DFT results

At the PBEsol level, the cadmium mercury zinc selenide Cd₃Hg₂Zn₂Se₇ (space group No. 160) shows a volume of 26.6 A^3/atom. At the r2SCAN level, Ta₂Nb₄Mo₅W intermetallic (space group No. 8) shows a volume of 16.7 A^3/atom. According to r2SCAN+SOC, MgLu₂GeO₆ (space group No. 146) (-2.4% biaxial strain in the (0001) plane) has a volume of 10.8 A^3/atom. At the r2SCAN level, the magnesium zinc oxide Mg₂ZnO₃ (space group No. 156) (at 3 GPa) shows a volume of 11.5 A^3/atom. At the LDA level, ZrTiPd intermetallic (space group No. 107) shows a volume of 17.0 A^3/atom. At the r2SCAN+SOC level, Nb2Al (space group Fmmm) shows a volume of 17.3 A^3/atom. At the MACE-MPA-0+D3(BJ) (machine-learned potential) level, Ga4AlP3As2 (space group R3m) (+1.5% biaxial strain in the (10-10) plane) shows a volume of 21.6 A^3/atom. According to SCAN+rVV10, Be₄Te₃O (space group No. 215) has a volume of 17.5 A^3/atom.